Computed values

4H-carborundum, pair made of a F dopant on a C site and a B dopant on a C site, 4H polytype, charge +2, Cs symmetry, atom: the defect's F, with 1 Si as neighbours
functional: r2SCAN meta-GGA
maximum eigenvalue of the atom's 3×3 on-site Hessian block (all other atoms frozen): 6.73 eV/Å²
middle eigenvalue of the on-site force-constant matrix with all other atoms held fixed: 3.33 eV/Å²
smallest eigenvalue of the on-site force-constant matrix with all other atoms held fixed: 3.15 eV/Å²

bare TiN(100), acetylacetone (enol) adsorbed, 1.16 nm² cell
functional: optB88-vdW//r2SCAN+rVV10
remark: not checked against measurements
energy of molecular adsorption, with negative values meaning bound: -1.95 eV

D022 Al3Hf, D022 structure
functional: r2SCAN + Boltzmann transport
remark: this method missed its lab check
a-axis phonon-limited resistivity at 673 K: 22.6 uOhm cm
ρph along the c axis at 673 K: 24.6 uOhm cm
direction-averaged phonon-limited resistivity at 673 K: 23.3 uOhm cm

single gas-phase pair of neutral Sc and Fe atoms, lowest electronic state found, relative to the separate atoms
functional: scalar-relativistic ωB97M-V
remark: not checked against measurements
interatomic potential energy U(r) at r = 1.8 Å: 0.088 eV

five-coordinate site of ScF3(100), reaction Sc* + 3 F* + 3 CH3OH(g) → Sc vacancy + Sc(OCH3)3(g) + 3 HF(g) at a top Sc atom (originally bonded to 5 F), 1.62 nm² cell
functional: HSE06-D3(BJ)//r2SCAN+rVV10
remark: r2SCAN+rVV10 missed its lab check on which materials etch; the vacancy's form may be peculiar to r2SCAN+rVV10
overall energy of reaction per atom etched: 7.35 eV

the sublimation Al2(C6H11O)2Cl4(s) → Al2(C6H11O)2Cl4(g) (C6H11O has SMILES [O-]C1CCCCC1), molecular crystal, space group P-1, 1 formula unit per primitive cell
functional: rev-vdW-DF2
remark: this method missed its lab check on differences between like compounds
ZPE correction to the sublimation energy: -2.1 kJ/mol

B at the symmetric (10-12)[1-210] tilt GB in Ru (hcp), 1.46 solute atoms per nm²
functional: RPBE
remark: the same calculation in r2SCAN missed its lab check
segregation energy at the most stable site, relative to the most stable site in bulk Ru (negative = bound): -0.86 eV

A15 V3Co, r2SCAN structure
functional: HSE06 hybrid DFT
ballistic-limit conductance per cross-sectional area, current crossing the (001) plane: 0.436 ×10¹⁵ S/m²
ballistic-limit conductance per cross-sectional area, current crossing the (110) plane: 0.464 ×10¹⁵ S/m²
ballistic-limit conductance per cross-sectional area, current crossing the (111) plane: 0.480 ×10¹⁵ S/m²

bond scission in a free P(NCO)3 molecule to form P(NCO)2 and NCO
functional: B2GP-PLYP-D3(BJ)//ωB97X-D3(BJ)
remark: not checked against measurements
bond dissociation energy D_0: 3.71 eV

clean (101) surface of anatase TiO2, etch step *Ti + *OH + HCl(g) → *Ti-Cl + H2O(g) (HCl turning OH into H2O; once the site has reacted with 1 HCl), 1.16 nm² cell
functional: rev-vdW-DF2//r2SCAN+rVV10
remark: not checked against measurements
ΔE_ads before reaction (negative if bound): -0.62 eV
reaction energy ΔE = E(separated products) − E(separated reactants): 0.05 eV
reaction energy before product desorption, relative to the separated reactants: -0.57 eV
E_des(product): 0.61 eV

CH2NC(CH3)NC* + O* -> CHNC(CH3)NC* + OH* on Rh (111)
functional: rev-vdW-DF2
C-H separation at the saddle point for the dissociating bond: 1.38 angstrom
H–O distance in the transition state, forming bond: 1.25 angstrom
magnitude of the imaginary frequency at the transition state in the rigid-slab approximation: 1555 cm-1
net adsorbate charge at the transition state from Bader analysis: -1.05 e
E_ZPE(TS) − E_ZPE(IS): -0.16 eV

gas-phase reaction TaH5 + HF → TaH4F + H2
functional: CCSD(T)//PBE0-D3(BJ)
enthalpy change of the reaction at 298 K: -228.5 kJ/mol

single gas-phase pair of neutral Ar and Pt atoms, lowest electronic state found, positive if the Pt end is positive
functional: scalar-relativistic r2SCAN
dipole moment μ at an interatomic distance of 1.3 Å: 1.37 D
dipole moment μ at an interatomic distance of 1.4 Å: 1.07 D
dipole moment μ at an interatomic distance of 1.5 Å: 0.72 D
dipole moment μ at an interatomic distance of 1.6 Å: 0.36 D
dipole moment μ at an interatomic distance of 1.8 Å: -0.25 D
dipole moment μ at an interatomic distance of 2 Å: -0.66 D

aqueous half-reaction [Cu(NH2OH)2(H2O)4]²⁺ + e⁻ ⇌ [Cu(NH2OH)2(H2O)]⁺ + 3 H2O, ligand, in any protonation state: hydroxylamine
functional: ωB97M-V/SMD//B3LYP-D4 with no outer waters and a literature proton hydration energy
remark: this method missed its lab check; the method's mean absolute error on like measurements is 0.49 V
standard potential E° vs. SHE: 0.77 V

Si0.5Ge0.5(100)-(2×1), with one Cl on each dimer atom, etch step Cl2(g) → Cl (held as an anion, near the surface but with no covalent bond to it) + Cl (on the site's own Ge and its neighbour Si), with the surface's Ge-Si (the named bond) parted (the first reaction of Cl2 near the Ge-Si dimer bond of (*Si)2(*SiCl)GeCl), at a site where one Si atom starts bonded to Cl at 2.04, Ge at 2.38, Ge at 2.39, Ge at 2.46 Å, 1.22 nm² cell
functional: transition-state theory on RPBE//r2SCAN+rVV10
remark: r2SCAN+rVV10 missed its lab check on barriers; another bond may react more easily; one random arrangement of the alloy
log10 of the rate per empty site in s⁻¹ for gas-phase reactant at 1 Torr crossing the barrier at 25 °C: -17.3
log10 of the rate per empty site in s⁻¹ for gas-phase reactant at 1 Torr crossing the barrier at 250 °C: -8.8
log10 of the rate per empty site in s⁻¹ for gas-phase reactant at 1 Torr crossing the barrier at 600 °C: -4.2

W(110) (clean surface), F atom (bonded to 3 W of the surface; one of 2 alike) of reacted SF6 (split into FS (on W) and 5 × F (on W)), coverage 0.88 per nm²
functional: r2SCAN ΔSCF on r2SCAN+rVV10 geometries
remark: not checked against measurements; other products may be lower
F 1s core-electron binding energy shift (ΔCEBE) relative to F bound to S in an isolated SF6 molecule once the adsorbate-free substrate's work function is added: -5.33 eV
initial-state term of ΔEB(F 1s) relative to F attached to S in SF6 gas, after adding the work function Φ of the adsorbate-free surface: -0.93 eV
final-state effect on the F 1s core-electron binding energy shift from F bonded to S in gaseous SF6, with energy scales aligned by adding the adsorbate-free surface's work function: -4.40 eV